First-principles data

SiO2 (amorphous, 4.1 surface OH per nm²), C atom (in a molecule with no bond to the surface; bonded to H, N and C; one of 2 alike) of intact adsorbed pyridine, at a coverage of 0.69/nm²
functional: r²SCAN on r²SCAN+rVV10 geometries
remark: one small patch, and a learned potential made the glass; the surface is metastable, as it has a lower form
ground-state Bader charge of C: 0.42 e
QTAIM charge of C in the presence of the core hole, including the hole's charge: -0.70 e
extra electrons in the adsorbate's Bader volumes with the core hole relative to the ground state (overestimate of charge transfer): 0.08